{"formula": "aqueous cleavage of the Si-O bond of Si(CH3)2-O in the ring Si(CH3)2O(SiH2O)2 (a cluster model of a low-k organosilicate) by F⁻", "case": "with 3 extra explicit water molecules and 1 M etchant, via an associative route", "xc": "ωB97M-V/SMD//B3LYP-D4", "remark": "this method missed its lab check", "Gibbs energy of the reactant complex relative to the separated reactants (25 °C) [kJ/mol]": 37.7, "Gibbs energy of the first transition state relative to the separated reactants (Si-F forms, 25 °C) [kJ/mol]": 60.7, "Gibbs energy of the intermediate relative to the separated reactants (adduct, 25 °C) [kJ/mol]": 54.4, "Gibbs energy of the second transition state relative to the separated reactants (Si-O breaks, 25 °C) [kJ/mol]": 64.2, "Gibbs energy of the product complex relative to the separated reactants (25 °C) [kJ/mol]": 34.0}
{"formula": "the reaction IrF6(g) + 4/5 Si2H6(g) → IrSi(s) + 3/5 SiHF3(g) + 21/5 HF(g)", "xc": "r2SCAN+rVV10//rev-vdW-DF2", "remark": "this method missed its lab check, putting depositions too far uphill", "electronic reaction energy [eV]": -10.11, "reaction free energy with each gas at 1 bar (200 °C) [eV]": -11.81, "reaction free energy with each gas at 1 bar (300 °C) [eV]": -12.20, "reaction free energy with each gas at 1 bar (400 °C) [eV]": -12.59}
{"formula": "an isolated pair of neutral Sr and Pb atoms", "case": "lowest electronic state found, relative to the separate atoms", "xc": "scalar-relativistic LDA", "remark": "not checked against measurements; lacks spin-orbit coupling, which matters here", "interaction energy (1.8 Å apart) [eV]": 12.96, "interaction energy (2 Å apart) [eV]": 5.911, "interaction energy (2.2 Å apart) [eV]": 2.413, "interaction energy (2.4 Å apart) [eV]": 0.480, "interaction energy (2.6 Å apart) [eV]": -0.805, "interaction energy (2.8 Å apart) [eV]": -1.424}
{"formula": "amorphous InGaZnO4", "case": "In atom (bonded to 6 O; 3.44 Å from the defect) at interstitial H (charge +1; as a hydroxyl; nearest metals Zn at 2.5 Å, Ga at 2.5 Å, In at 2.6 Å, In at 3.4 Å and In at 3.4 Å)", "xc": "r²SCAN", "remark": "such values missed their lab check, which had only other elements; a learned potential made the glass", "quadrupole coupling C_Q of ¹¹⁵In [MHz]": 304, "field-gradient asymmetry η": 0.19}